{"compound": "GaN (gallium nitride)", "system": "Li–Li defect pair (Li(Ga)–Li(i)), charge +1, spin 1, about Cs symmetry, nucleus: Ga with 4 N at 1.91 to 2.00 Å and 1 Li at 2.48 Å, 2.0 Å from the atom with the most spin", "method": "HSE06 hybrid DFT", "remark": "the isotropic part lacks core polarization", "isotropic ⁶⁹Ga hyperfine coupling a [MHz]": -46.1, "axial ⁶⁹Ga hyperfine coupling b (A∥ = a + 2b) [MHz]": 1.56}
{"compound": "monoclinic Ga2O3", "system": "Ir on the Ga site (Ir(Ga)), octahedral Ga site, neutral, 1e20 defects/cm³", "method": "HSE06 (partly with r²SCAN force constants) + T-matrix and Boltzmann transport", "remark": "the same calculation in r2SCAN missed its lab check; the longest shear waves are probably too slow", "mean phonon-defect scattering rate from the force-constant change alone (1 THz) [ns⁻¹]": 0.12}
{"compound": "gas-phase ligand-exchange TS for BBr3 + SiCl(CH3)3 → BBr2Cl + SiBr(CH3)3", "system": "singlet path", "method": "ωB97X-D3(BJ)", "Si-Br distance (forming bond) [Å]": 2.70, "Si-Br Mayer bond order (forming bond)": 0.47}
{"compound": "near-interface arsenic dangling bond (backed by two gallium atoms and one aluminum atom) in a stack of Al2O3 on arsenic-terminated GaAs(001)", "system": "1.0 Å into the GaAs from interface 2, the lower As-terminated (001) face of GaAs against Al2O3, total charge 0, reaction: As-H → bare As + H on a nearby anion", "method": "r²SCAN + transition-state theory with a kT/h prefactor", "remark": "one path at one site in one model; not checked against measurements", "log10 of the zero-point-corrected forward rate per second (at 125 °C)": -9.4, "log10 of the zero-point-corrected forward rate per second (at 400 °C)": 0.0, "log10 of the zero-point-corrected reverse rate per second (at 125 °C)": 9.0, "log10 of the zero-point-corrected reverse rate per second (at 400 °C)": 10.8}
{"compound": "atomic H adsorbed on Si-terminated MnP-type RhSi(011) (axes b < a < c) precovered with 10.1 Si per nm²", "system": "1.58 nm² cell", "method": "rev-vdW-DF2", "remark": "this method missed its lab check on clean surfaces; the surface itself rearranges; the search may have missed a lower arrangement of the layer", "formation energy (against H2(g)) [eV]": -0.51, "change in adsorption energy from the clean surface (positive if weaker) [eV]": -0.22}
{"compound": "single B atom on a freestanding 1H-WS2 monolayer with one S vacancy in the top surface", "method": "HSE06-D3(BJ) on r²SCAN+rVV10 geometries", "remark": "barely checked against measurements", "binding energy (at its deepest site, against the free atom, positive if bound) [eV]": 5.42, "energy relative to an adatom on the pristine sheet (at its deepest site) [eV]": -3.27}
{"compound": "Ni2Si (nickel silicide)", "space_group": "Pnma, orthorhombic", "system": "Ga on the Si site (Ga(Si)), rich limits set by the pure elements or spontaneous vacancies, ignoring other compounds", "method": "PBEsol on r²SCAN geometries", "remark": "not checked against measurements", "solution energy (Ni-rich, Ga from bulk Ga) [eV]": -1.28, "solution energy (Si-rich, Ga from bulk Ga) [eV]": 0.59}
{"compound": "the aqueous cleavage of the Ti-O bond of Ti(OH)3-OTi(OH)3 (a cluster model of TiO2) by H3PO4", "system": "2 further explicit waters, etchant at 1 mol/L, an alternative to the lowest path found, a path on which the metal first binds the new group", "method": "ωB97M-V/SMD//B3LYP-D4", "remark": "this method missed its lab check; the metal has fewer neighbors than in many solids, so may react far more easily than its film; the metal may hold too few waters; ωB97M-V's barriers on metals are below measured ones; forms with a further bridge, which can be much lower, were left out", "Gibbs energy barrier at 25 °C (largest rise from the reactants or any minimum reached first) [kJ/mol]": 57.1}
{"compound": "Al3Hf intermetallic", "space_group": "I4/mmm, tetragonal", "system": "freestanding NW (wire axis ∥ [100], D = 1.15 nm), D022 structure, 24 atoms per repeat, as Al18Hf6", "method": "PBEsol on rescaled r²SCAN geometries", "remark": "partly reconstructed from the ideal cut", "density of states at the Fermi level [states/(eV atom)]": 0.566}
{"compound": "indium zinc oxide (amorphous, 1 In per 5 Zn)", "system": "In atom (with a share of the trapped electrons; neighbours O at 2.11, 2.15 and 2.17 Å; nearest metal Zn at 2.52 Å; 1.65 Å from the defect) at an O vacancy with one H 3.5 Å away (charge -1; as H on metal; the missing O was bonded to 1 In and 3 Zn; the metals nearest to the vacant site are In at 1.6 Å, Zn at 1.9 Å, Zn at 2.6 Å, Zn at 2.6 Å and Zn at 3.0 Å)", "method": "r²SCAN ΔSCF", "remark": "not checked against measurements; a learned potential made the glass; metals trap two of the electrons, and in HSE06 such forms are almost never as stable as charge +1; includes a lasting rearrangement of the glass; without the cell's charged background, about 0.2 eV higher per unit of positive charge", "core-level In 3d binding-energy shift (relative to its element's mean in the defect-free film) [eV]": -0.29}
{"compound": "the reaction AlH(CH3)2* → AlH(CH3)* + CH3* on Al/Ni-terminated NiAl(110) precovered with 5.3 CH3 per nm²", "system": "0.94 nm² cell", "method": "r²SCAN+rVV10//rev-vdW-DF2", "remark": "the same calculation in rev-vdW-DF2 missed its lab check on clean surfaces' barriers", "activation barrier from the adsorbed reactant [eV]": 0.58, "reverse activation barrier from the separately adsorbed products [eV]": 0.38, "energy of the transition state relative to the gas-phase reactant [eV]": -1.69, "energy of the transition state less that on the clean surface, both relative to the gas [eV]": 0.09}
{"compound": "non-crystalline In–Ga–Zn oxide with [In]:[Ga]:[Zn] = 3:1:2", "system": "O atom (bonded to 3 In and 1 Zn; 3.35 Å from the defect) at an O vacancy (charge 0; the missing O was bonded to 2 In, 1 Ga and 1 Zn; nearest metals In at 1.7 Å, Ga at 1.8 Å, In at 2.7 Å, Zn at 2.7 Å and Ga at 3.6 Å)", "method": "r2SCAN meta-GGA", "remark": "not checked against measurements; a learned potential made the glass; with the core hole its sign may differ", "initial-state O 1s binding-energy shift (relative to its element's mean in the defect-free film) [eV]": -0.34, "initial-state O 1s binding-energy shift (relative to the same atom without the defect) [eV]": -0.26}
{"compound": "gallium zinc oxide (amorphous, 2 Ga per 1 Zn)", "system": "interstitial H (charge -1)", "method": "r2SCAN meta-GGA", "remark": "not checked against measurements; a learned potential made the glass; with the core hole its sign may differ; some sites include a lasting rearrangement of the glass; most sites probably have a lower form", "scatter (1σ) of the initial-state O 1s binding-energy shift (among 32 sites, each averaged over the O within 4 Å of the defect, relative to the same atoms without it) [eV]": 0.11}
{"compound": "solid Ru(C10H16)(cod) (C10H16 has SMILES C=C[CH-]CCC(C)=C([CH2-])C)", "system": "molecular crystal, space group Pbca, 8 formula units per primitive cell", "method": "r²SCAN-D4//rev-vdW-DF2", "remark": "the same calculation in rev-vdW-DF2 missed its lab check on differences between like compounds", "static sublimation energy (no vibrations) [kJ/mol]": 104.8, "sublimation enthalpy at 298 K (estimated as the static energy minus 2RT) [kJ/mol]": 99.8, "D4 dispersion part of the static sublimation energy [kJ/mol]": 73.8}
{"compound": "bare θ-TaN(0001), ending in Ta", "system": "recoil ejection of N from the surface, kick along the outward normal to the N atom, which has 6 N-Ta bonds to the surface and lies 1.47 Å below the highest atom, 0.89 nm² cell at 0 K, one trajectory after a recoil of 11.13 eV", "method": "r²SCAN molecular dynamics", "rise of the N (at 38.28 fs) [Å]": 3.57, "rise of the N (at 45.78 fs) [Å]": 4.01, "rise of the N (at 57.66 fs) [Å]": 4.54, "rise of the N (at 72.64 fs) [Å]": 5.07, "rise of the N (at 86.63 fs) [Å]": 5.50}
{"compound": "aqueous equilibrium [Sc(SO4)(H2O)5]⁺ + SO4²⁻ ⇌ [Sc(SO4)2(H2O)4]⁻ + H2O", "system": "ligand, in any protonation state: sulfate", "method": "ωB97M-V/SMD//B3LYP-D4 with 12 explicit outer waters", "remark": "this method missed its lab check; the method's mean absolute error on like measurements is 2.5 log units", "log10 of the binding constant at 25 °C": 3.4, "standard Gibbs energy of reaction at 25 °C [kJ/mol]": -19.5}
{"compound": "non-crystalline In–Ga–Zn oxide with [In]:[Ga]:[Zn] = 5:1:3", "system": "In atom (bonded to 5 O; 3.55 Å from the defect) at an O vacancy holding one H (charge +1; as H on metal; the missing O was bonded to 2 In and 2 Zn; nearest metals Zn at 1.8 Å, In at 2.2 Å, In at 2.2 Å, Zn at 2.9 Å and Zn at 3.5 Å)", "method": "LAK on r²SCAN geometries", "remark": "such values missed their lab check, which had only other elements; a learned potential made the glass", "quadrupole coupling C_Q of ¹¹⁵In [MHz]": -157}
{"compound": "non-crystalline In–Ga–Zn oxide with [In]:[Ga]:[Zn] = 2:3:1", "system": "O atom (of a hydroxyl; neighbours In at 2.20 Å (which has 6 O), In at 2.22 Å (6 O); H at 0.974 Å; 0.97 Å from the defect) at interstitial H (charge +1; as a hydroxyl; nearest metals Ga at 2.6 Å, In at 2.7 Å, In at 2.7 Å, Zn at 3.2 Å and Ga at 3.2 Å)", "method": "LAK ΔSCF on r²SCAN geometries", "remark": "a learned potential made the glass; includes a lasting rearrangement of the glass; without the cell's charged background, about 0.2 eV higher per unit of positive charge", "core-level O 1s binding-energy shift (relative to its element's mean in the defect-free film) [eV]": 1.08}
{"compound": "SiC", "space_group": "P6_3mc, hexagonal", "system": "O_C at a 90° C-core Shockley partial on the (0001) basal plane, 4H polytype, Burgers vector 1/3⟨1-100⟩, line along ⟨11-20⟩, glide plane (0001), core structure: glide set, with the single-period reconstruction, one defect per 12.3 Å of line", "method": "HSE06 on r²SCAN geometries", "remark": "the same calculation in r2SCAN missed its lab check in Si; the clean core has a lower form, which was corrected for", "binding energy to the dislocation (positive if they attract, Fermi level 0.51 eV above the valence band) [eV]": 0.87, "binding energy to the dislocation (positive if they attract, Fermi level 2.61 eV above the valence band) [eV]": 4.30}
{"compound": "InGaZnO4 (indium gallium zinc oxide)", "system": "O knock-on, layered, Ga/Zn-ordered structure, axes b < a < c, bonded to 2 Ga and 2 Zn, 182-atom cell at 0 K, kicked about 3° off [010], 33° from pointing at a bonded neighbour, on a line that passes 0.2 Å from the O atom 3.3 Å ahead, one trajectory after a recoil of 17.2 eV", "method": "r2SCAN meta-GGA", "remark": "not checked against measurements", "energy stored in the relaxed damage [eV]": 5.80}
{"compound": "Ni at the Σ3 (111)[1-10] symmetric tilt grain boundary (coherent twin) in fcc Cu", "system": "substituting for Cu, 1.51 solute atoms per nm²", "method": "r2SCAN meta-GGA", "remark": "the solute's site lies off the boundary plane", "shortest Ni-Cu distance [Å]": 2.51, "Bader charge of the Ni solute [e]": -0.08, "expansion normal to the boundary, relative to the clean one [Å]": -0.01}
{"compound": "metathesis reaction Nb(CH3)3F2 + Al(CH3)3 → Nb(CH3)4F + Al(CH3)2F in the gas phase", "method": "ωB97X-D3(BJ)", "Nb-F distance (reacting bond in the first reactant) [Å]": 1.89, "Nb-F Mayer bond order (reacting bond in the first reactant)": 0.97, "Hirshfeld charge on the Nb in the first reactant [e]": 0.90, "Al-C distance (reacting bond in the second reactant) [Å]": 1.96, "Al-C Mayer bond order (reacting bond in the second reactant)": 1.05, "Hirshfeld charge on the Al in the second reactant [e]": 0.59}
{"compound": "amorphous In-Ga-Zn oxide (In:Ga:Zn = 2:1:1)", "system": "O atom (of a hydroxyl; neighbours Zn at 2.07 Å (which has 4 O), Zn at 2.07 Å (4 O), In at 2.45 Å (4 O); H at 0.971 Å; 0.97 Å from the defect) at interstitial H (charge -1; as a hydroxyl; nearest metals Zn at 2.4 Å, Zn at 2.4 Å, Ga at 2.8 Å, In at 2.9 Å and Ga at 3.0 Å)", "method": "r²SCAN ΔSCF", "remark": "a learned potential made the glass; it may ionize in a larger cell; metals trap two of the electrons, and in HSE06 such forms are almost never as stable as charge +1; without the cell's charged background, about 0.2 eV higher per unit of positive charge", "core-level O 1s binding-energy shift (relative to its element's mean in the defect-free film) [eV]": 0.30}
{"compound": "anatase TiO2 (I41/amd) doped with Hf on 1.56% of the Ti sites (4.6×10²⁰ cm⁻³)", "system": "periodic array of neutral dopants, at the undoped r2SCAN lattice, site symmetry -42m", "method": "r2SCAN meta-GGA", "remark": "not checked against measurements", "mean nearest-neighbor distance of Hf [Å]": 2.036, "shortest nearest-neighbor distance of Hf [Å]": 2.011, "longest nearest-neighbor distance of Hf [Å]": 2.087, "displacement of Hf from the lattice site [Å]": 0.00, "mean nearest-neighbor distance of the replaced atom in the undoped host [Å]": 1.951}
{"compound": "amorphous Ga-Zn oxide (Ga:Zn = 1:1)", "system": "Zn atom (bonded to 4 O; 2.35 Å from the defect) at interstitial H (charge +1; as a hydroxyl; nearest metals Ga at 2.3 Å, Ga at 2.3 Å, Zn at 2.4 Å, Ga at 2.7 Å and Zn at 3.0 Å)", "method": "LAK on r²SCAN geometries", "remark": "such values missed their lab check; a learned potential made the glass; includes a lasting rearrangement of the glass; the sign means little, as η is near 1", "quadrupole coupling C_Q of ⁶⁷Zn [MHz]": 14.3}
{"compound": "N on O's site near the interface of amorphous Al2O3 on amorphous InGa3Zn2O8", "system": "0.2 Å into the amorphous InGa3Zn2O8 from interface 1", "method": "TASK", "remark": "one site in one model; shallow levels aren't counted; a nearby site is lower; a lower state of another sort isn't counted; includes a wider rearrangement of the stack", "stable charge with the Fermi level at the VBM of amorphous InGa3Zn2O8 [e]": 4, "stable charge with the Fermi level at the CBM of amorphous InGa3Zn2O8 [e]": -1}
{"compound": "ordered Hf0.5Zr0.5O2", "space_group": "P-1, triclinic", "system": "Ba on the Hf site (Ba(Hf)), an ordered alloy", "method": "r²SCAN with HSE06 band edges + a polaron self-interaction correction", "remark": "a charge may not be stable; the host's gap may be too narrow; the carriers probably lie mostly on the host's atoms", "transition level above valence band (-1/-2) [eV]": 1.64, "transition level below conduction band (-1/-2) [eV]": 3.74}
{"compound": "CuAl2 intermetallic", "space_group": "I4/mcm, tetragonal", "system": "freestanding 1.1-nm-thick (100)-oriented thin film, 11 atomic layers, both faces Al-terminated and cut 1.09 Å above the next Al layer, with 3.5 F atoms/nm² adsorbed in an ordered layer on the top face", "method": "r2SCAN meta-GGA", "remark": "partly reconstructed from the ideal cut", "density of states at the Fermi level (per atom of the conductor) [states/(eV atom)]": 0.342}
{"compound": "FePd", "space_group": "P4/mmm", "system": "cleavage on the (001) plane, L10 structure, cut between atomic planes 1.86 Å apart, with Fe outermost on one side and Pd on the other", "method": "RPBE on rescaled PBEsol geometries", "remark": "not checked against measurements", "relaxed work of separation (both faces together, in the 1×1 cell) [J/m²]": 3.34, "rigid work of separation (both faces together, unrelaxed) [J/m²]": 3.39, "peak traction (in rigid separation, estimated at PBEsol's peak opening) [GPa]": 23.3}
{"compound": "initially bare amorphous HfO2, then modified (O replaced by 2 Br: 2.5 per nm²)", "system": "recoil ejection of Hf from the surface, kick along the outward normal to the Hf atom, which has 3 Hf-O and 4 Hf-Br bonds to the surface and lies 1.62 Å below the highest atom, 1.19 nm² cell at 0 K", "method": "RPBE on r²SCAN geometries", "remark": "not checked against measurements; a learned potential made the glass", "frozen-atom removal energy (to take neutral Hf far away with every atom frozen) [eV]": 19.17}
{"compound": "single Ta atom adsorbed on the Mo(110) surface at a biaxial tensile strain of 1.5%", "method": "DFT (PBEsol)", "remark": "not checked against measurements", "hopping diffusion barrier in the easiest direction [eV]": 0.558}
{"compound": "Ga DB backed by three N atoms near the interface of SiO2 with the polar faces of GaN", "system": "0.7 Å into the GaN from interface 1, the Ga face, (0001), of GaN against SiO2, total charge 0, reaction: Ga• + HCl → Ga-Cl + H", "method": "HSE06 hybrid DFT", "remark": "one path at one site in one model; the released atom ends up bonded, not free; an end point may not be fully relaxed; more than one step, with one saddle converged; the path dips below its start; not checked against measurements", "forward barrier [eV]": 0.81}